{"compound": "Ba3 Ge16 Ir4", "space_group": "Fmmm, No. 69", "system": "neutral Ge vacancy (site 1 of 4), 46-atom cell, from the pure elements", "method": "optPBE-vdW", "remark": "doubtful: it includes the strain energy of another functional's geometry", "formation enthalpy [eV]": 0.52}
{"compound": "Cd1 O1", "space_group": "Pmmn, No. 59", "system": "neutral O vacancy (site 1 of 2), 24-atom cell, Cd-rich", "method": "DFT (LDA)", "remark": "doubtful: it includes the strain energy of another functional's geometry", "formation enthalpy [eV]": 0.72}